DFT results

Calculations on RaMgF₄ (space group Cmcm) (element: F, site: F2) with BSE on r2SCAN yield a depth of the F K edge's first peak under the conduction band by the Bethe-Salpeter equation of 0.5 eV and a linear dichroism of the F K edge of 1.42 Mb.